Simulation summary

monoclinic HgAl4O7 [C2/c] was studied in r2SCAN with spin–orbit coupling, where its valence-band spin splitting Δ_v equals 0.00 meV, its VB spin-splitting coefficient α equals 0.00 eV Å, its CB spin splitting equals 0.00 meV and its CB spin-splitting coefficient α equals 0.00 eV Å.

trigonal BaYPt2Ga2 [P-3m1] was studied in DFT (r2SCAN), where its bandwidth of hyperbolic dispersion equals 0.18 eV and its avg. Im ε_inter for λ from 800 to 2500 nm equals 28.